crystal	symmetry	case	theory	remark	result
Tl₂Se₃ (thallium selenide)	C2/c	-	PBEsol	-	V/N 26 Å^3/atom
wolframite-type NiMoO₄	-	La substituting for Mo (LaMo), 1-in-4 replacement	r2SCAN	not the ground state	total spin magnetic moment of the cell 5 μB; max. atomic spin moment m_s 1.634 μB